Calculated properties

## a-In–Ga–Zn–O with cation ratio In:Ga:Zn = 5:1:6, Zn atom (bonded to 4 O; 2.83 Å from the defect) at an O vacancy (charge 0; the missing O was bonded to 1 In and 2 Zn; nearest metals In at 1.3 Å, Zn at 1.7 Å, Zn at 2.7 Å, Zn at 2.8 Å and Zn at 3.2 Å)
LAK on r²SCAN geometries results
remark: such values missed their lab check; a learned potential made the glass; includes a lasting rearrangement of the glass
zinc-67 quadrupolar coupling C_Q: 24.5 MHz

## a-In–Ga–Zn–O with cation ratio In:Ga:Zn = 1:3:6, Zn atom (bonded to 4 O; 2.83 Å from the defect) at interstitial H (charge -1; as a hydroxyl; nearest metals Zn at 2.2 Å, Zn at 2.4 Å, Ga at 2.4 Å, Zn at 2.7 Å and Zn at 2.8 Å)
LAK on r²SCAN geometries results
remark: such values missed their lab check; a learned potential made the glass; metals trap two of the electrons, and in HSE06 such forms are almost never as stable as charge +1; includes a lasting rearrangement of the glass
zinc-67 quadrupolar coupling C_Q: 34.6 MHz

## amorphous Ga-Zn-O with Ga:Zn = 1:5, Zn atom (bonded to 4 O; 2.51 Å from the defect) at interstitial H (charge -1; as a hydroxyl; nearest metals Zn at 2.4 Å, Zn at 2.5 Å, Zn at 2.5 Å, Zn at 2.8 Å and Zn at 3.1 Å)
HSE06 on r²SCAN geometries results
remark: such values missed their lab check; a learned potential made the glass; it may ionize in a larger cell; metals trap two of the electrons, and in HSE06 such forms are almost never as stable as charge +1
zinc-67 quadrupolar coupling C_Q: -20.1 MHz

## amorphous In-Zn-O with In:Zn = 1:2, Zn atom (neighbours O at 1.90, 2.02 and 2.05 Å; H at 1.60 Å; nearest metal Zn at 2.92 Å; 1.6 Å from the defect) at interstitial H (charge -1; as H on metal; nearest metals Zn at 1.6 Å, In at 2.2 Å, Zn at 2.4 Å, In at 3.1 Å and Zn at 3.1 Å)
LAK on r²SCAN geometries results
remark: such values missed their lab check; a learned potential made the glass; usually not the lowest form at this charge
zinc-67 quadrupolar coupling C_Q: -24.0 MHz
electric field gradient asymmetry parameter: 0.72

## amorphous Ga-Zn oxide (Ga:Zn = 2:1), Zn atom (bonded to 4 O; 3.94 Å from the defect) at interstitial H (charge -1; as a hydroxyl; nearest metals Zn at 2.3 Å, Ga at 2.4 Å, Ga at 2.5 Å, Zn at 2.6 Å and Ga at 3.3 Å)
HSE06 on r²SCAN geometries results
remark: such values missed their lab check; a learned potential made the glass; it may ionize in a larger cell; metals trap two of the electrons; the sign means little, as η is near 1
zinc-67 quadrupolar coupling C_Q: -8.3 MHz

## amorphous In-Zn oxide (In:Zn = 1:3), Zn atom (bonded to 3 O; to 4 O without the defect; 1.82 Å from the defect) at an O vacancy with one H 2.4 Å away (charge -1; as H on metal; the missing O was bonded to 1 In and 3 Zn; the metals nearest to the vacant site are In at 1.7 Å, Zn at 1.8 Å, Zn at 2.0 Å, Zn at 2.3 Å and In at 3.3 Å)
LAK on r²SCAN geometries results
remark: such values missed their lab check; a learned potential made the glass; it may ionize in a larger cell; metals trap two of the electrons, and in HSE06 such forms are almost never as stable as charge +1
zinc-67 quadrupolar coupling C_Q: 14.7 MHz

## amorphous In-Zn oxide (In:Zn = 1:1), Zn atom (bonded to 4 O; 3.10 Å from the defect) at interstitial H (charge +1; as a hydroxyl; nearest metals In at 2.6 Å, In at 2.6 Å, In at 2.8 Å, Zn at 2.9 Å and Zn at 3.1 Å)
HSE06 on r²SCAN geometries results
remark: such values missed their lab check; a learned potential made the glass
zinc-67 quadrupolar coupling C_Q: -30.0 MHz

## amorphous In-Ga-Zn oxide (In:Ga:Zn = 2:1:2), Zn atom (bonded to 4 O; 3.62 Å from the defect) at an O vacancy holding two H (charge 0; as two H on metals; the missing O was bonded to 3 In and 1 Zn; nearest metals In at 2.0 Å, Zn at 2.1 Å, In at 2.2 Å, In at 2.3 Å and Zn at 3.6 Å)
HSE06 on r²SCAN geometries results
remark: such values missed their lab check; a learned potential made the glass
zinc-67 quadrupolar coupling C_Q: -17.5 MHz

## amorphous In-Ga-Zn oxide (In:Ga:Zn = 1:2:1), Zn atom (bonded to 4 O; 2.99 Å from the defect) at an O vacancy holding one H (charge +1; as H on metal; the missing O was bonded to 2 In and 1 Ga; nearest metals Ga at 1.9 Å, In at 2.3 Å, In at 2.3 Å, Zn at 3.0 Å and In at 3.7 Å)
HSE06 on r²SCAN geometries results
remark: such values missed their lab check; a learned potential made the glass
zinc-67 quadrupolar coupling C_Q: -24.0 MHz

## amorphous In-Zn oxide (In:Zn = 1:5), Zn atom (bonded to 4 O; 2.72 Å from the defect) at interstitial H (charge -1; as H on metal; nearest metals Zn at 1.7 Å, Zn at 1.8 Å, Zn at 2.2 Å, Zn at 2.7 Å and Zn at 2.7 Å)
DFT (r2SCAN) results
remark: such values missed their lab check; a learned potential made the glass; usually not the lowest form at this charge
zinc-67 quadrupolar coupling C_Q: 44.4 MHz
electric field gradient asymmetry parameter: 0.22

## a-In–Ga–Zn–O with cation ratio In:Ga:Zn = 1:1:2, Zn atom (bonded to 4 O; 2.86 Å from the defect) at an O vacancy holding one H (charge -1; as H on metal; the missing O was bonded to 1 In, 1 Ga and 2 Zn; nearest metals In at 1.6 Å, Ga at 1.6 Å, Zn at 2.5 Å, Ga at 2.9 Å and Zn at 2.9 Å)
LAK on r²SCAN geometries results
remark: such values missed their lab check; a learned potential made the glass; metals trap two of the electrons, and in HSE06 such forms are almost never as stable as charge +1
zinc-67 quadrupolar coupling C_Q: -15.7 MHz

## a-In–Ga–Zn–O with cation ratio In:Ga:Zn = 2:1:3, Zn atom (bonded to 4 O; 3.12 Å from the defect) at an O vacancy holding one H (charge -1; as H on metal; the missing O was bonded to 2 In, 1 Ga and 1 Zn; nearest metals In at 2.0 Å, In at 2.2 Å, Zn at 2.5 Å, Ga at 3.0 Å and Zn at 3.1 Å)
HSE06 on r²SCAN geometries results
remark: such values missed their lab check; a learned potential made the glass; metals trap two of the electrons, and in HSE06 such forms are almost never as stable as charge +1
zinc-67 quadrupolar coupling C_Q: 30.4 MHz

## amorphous Ga-Zn oxide (Ga:Zn = 1:1), Zn atom (bonded to 4 O; 3.74 Å from the defect) at an O vacancy with one H 4.0 Å away (charge -1; as H on metal; the missing O was bonded to 2 Ga and 2 Zn; the metals nearest to the vacant site are Ga at 1.3 Å, Zn at 1.8 Å, Zn at 2.1 Å, Zn at 3.2 Å and Zn at 3.4 Å)
LAK on r²SCAN geometries results
remark: such values missed their lab check; a learned potential made the glass; metals trap two of the electrons
zinc-67 quadrupolar coupling C_Q: 16.3 MHz

## amorphous In-Zn-O with In:Zn = 2:1, Zn atom (bonded to 4 O; 3.99 Å from the defect) at an O vacancy holding one H (charge -1; as H on metal; the missing O was bonded to 4 In; nearest metals In at 2.0 Å, In at 2.2 Å, In at 2.3 Å, In at 2.6 Å and Zn at 3.5 Å)
DFT (r2SCAN) results
remark: such values missed their lab check; a learned potential made the glass; it may ionize in a larger cell; metals trap two of the electrons, and in HSE06 such forms are almost never as stable as charge +1
zinc-67 quadrupolar coupling C_Q: 14.7 MHz
electric field gradient asymmetry parameter: 0.74

## amorphous In-Ga-Zn oxide (In:Ga:Zn = 3:1:1), Zn atom (bonded to 4 O; 3.02 Å from the defect) at interstitial H (charge -1; as H on metal; nearest metals Zn at 1.6 Å, In at 1.9 Å, In at 2.3 Å, Zn at 3.0 Å and Zn at 3.5 Å)
DFT (r2SCAN) results
remark: such values missed their lab check; a learned potential made the glass; usually not the lowest form at this charge
zinc-67 quadrupolar coupling C_Q: -13.1 MHz
electric field gradient asymmetry parameter: 0.46

## amorphous InGaZnO4, Zn atom (bonded to 4 O; 2.44 Å from the defect) at interstitial H (charge -1; as H on metal; nearest metals In at 1.8 Å, In at 2.2 Å, Zn at 2.4 Å, Ga at 3.1 Å and Ga at 3.3 Å)
HSE06 on r²SCAN geometries results
remark: such values missed their lab check; a learned potential made the glass; usually not the lowest form at this charge; includes a lasting rearrangement of the glass
zinc-67 quadrupolar coupling C_Q: -22.3 MHz

## amorphous Ga-Zn-O with Ga:Zn = 5:1, Zn atom (bonded to 4 O; 3.71 Å from the defect) at an O vacancy (charge +2; the missing O was bonded to 3 Ga; nearest metals Ga at 1.5 Å, Ga at 2.0 Å, Ga at 2.8 Å, Ga at 3.0 Å and Ga at 3.4 Å)
DFT (r2SCAN) results
remark: such values missed their lab check; a learned potential made the glass; the sign means little, as η is near 1
zinc-67 quadrupolar coupling C_Q: 38.3 MHz
electric field gradient asymmetry parameter: 0.91

## a-In–Ga–Zn–O with cation ratio In:Ga:Zn = 1:1:4, Zn atom (bonded to 4 O at 1.95 to 2.07 Å), non-defective cell, melt-quench realization 5
DFT (r2SCAN) results
remark: such values missed their lab check; a learned potential made the glass; the sign means little, as η is near 1
zinc-67 quadrupolar coupling C_Q: -15.4 MHz
electric field gradient asymmetry parameter: 0.90

## a-In–Ga–Zn–O with cation ratio In:Ga:Zn = 1:3:2, Zn atom (bonded to 5 O; 3.77 Å from the defect) at an O vacancy (charge +2; the missing O was bonded to 2 In, 1 Ga and 1 Zn; nearest metals Zn at 2.2 Å, In at 2.3 Å, In at 2.3 Å, Ga at 2.9 Å and Ga at 3.2 Å)
HSE06 on r²SCAN geometries results
remark: such values missed their lab check; a learned potential made the glass
zinc-67 quadrupolar coupling C_Q: 25.2 MHz

## a-In–Ga–Zn–O with cation ratio In:Ga:Zn = 2:3:1, Zn atom (bonded to 4 O at 1.95 to 2.05 Å), non-defective cell, melt-quench realization 7
DFT (r2SCAN) results
remark: such values missed their lab check; a learned potential made the glass
zinc-67 quadrupolar coupling C_Q: -11.4 MHz
electric field gradient asymmetry parameter: 0.58

## a-In–Ga–Zn–O with cation ratio In:Ga:Zn = 1:4:1, Zn atom (bonded to 4 O; to 5 O without the defect; 3.76 Å from the defect) at interstitial H (charge -1; as a hydroxyl; nearest metals In at 2.4 Å, Ga at 2.5 Å, Ga at 2.7 Å, In at 2.8 Å and In at 2.8 Å)
LAK on r²SCAN geometries results
remark: such values missed their lab check; a learned potential made the glass; metals trap two of the electrons, and in HSE06 such forms are almost never as stable as charge +1; includes a lasting rearrangement of the glass
zinc-67 quadrupolar coupling C_Q: 13.2 MHz

## amorphous Ga-Zn oxide (Ga:Zn = 1:2), Zn atom (bonded to 4 O; 3.28 Å from the defect) at interstitial H (charge -1; as H on metal; nearest metals Zn at 1.7 Å, Zn at 1.8 Å, Zn at 2.7 Å, Zn at 3.0 Å and Zn at 3.3 Å)
HSE06 on r²SCAN geometries results
remark: such values missed their lab check; a learned potential made the glass; usually not the lowest form at this charge; includes a lasting rearrangement of the glass
zinc-67 quadrupolar coupling C_Q: 13.4 MHz

## amorphous In-Ga-Zn oxide (In:Ga:Zn = 3:2:1), Zn atom (bonded to 4 O; 3.80 Å from the defect) at an O vacancy holding one H (charge -1; as H on metal; the missing O was bonded to 2 In, 1 Ga and 1 Zn; nearest metals Ga at 2.1 Å, In at 2.1 Å, Zn at 2.5 Å, In at 2.5 Å and In at 3.6 Å)
DFT (r2SCAN) results
remark: such values missed their lab check; a learned potential made the glass; metals trap two of the electrons, and in HSE06 such forms are almost never as stable as charge +1; includes a lasting rearrangement of the glass
zinc-67 quadrupolar coupling C_Q: 35.7 MHz
electric field gradient asymmetry parameter: 0.51